First-principles data

Compound  Symmetry  Functional  Calculated band gap [eV]  experiment
ruarsite (RuAsS)  P21/c  HSE06 hybrid DFT  1.6  optical gap 1.2 eV (arsenopyrite type, 298 K, approximate, diffuse reflectance)
BaCuBSe$_{3}$  P2$_{1}$  HSEsol  2.8  -